Within r2SCAN, amorphous H44C29Si17O10 at 2.329 g/cm³ (remark: a learned potential made the glass) is found to have a static dielectric constant of 5.64.

Within r2SCAN, amorphous Hf50Ta26Nb24 oxide (remark: a learned potential made the glass) is found to have a static dielectric constant of 19.1.

Within r2SCAN, amorphous Ge6Se94 (remark: a learned potential made the glass) is found to have a static dielectric constant of 7.76.

a-Se0.9As0.05S0.05 was studied in r2SCAN (remark: a learned potential made the glass), where its static dielectric constant equals 8.46.

Within r2SCAN, a-Si0.57Al0.27Zn0.16Ox (remark: a learned potential made the glass) is found to have a static dielectric constant of 6.28.

Within r2SCAN, a-Si0.52La0.4Ge0.08Ox (remark: a learned potential made the glass) is found to have a static dielectric constant of 11.4.

Within r2SCAN, a-Ti0.51Al0.49Ox (remark: a learned potential made the glass) is found to have a static dielectric constant of 17.5.

Within r2SCAN, amorphous Si76Zr24 oxynitride with 25% N (remark: a learned potential made the glass) is found to have a static dielectric constant of 7.74.

Within r2SCAN, a-Ti0.5Ta0.3Zr0.2Ox (remark: a learned potential made the glass) is found to have a static dielectric constant of 24.7.

a-Hf0.79Al0.21Ox was studied in r2SCAN (remark: a learned potential made the glass), where its static dielectric constant equals 16.1.

Within r2SCAN, amorphous Si60B40 oxide (remark: a learned potential made the glass) is found to have a static dielectric constant of 3.63.

a-In0.5Si0.3W0.2Ox was studied in r2SCAN (remark: a learned potential made the glass), where its static dielectric constant equals 11.3.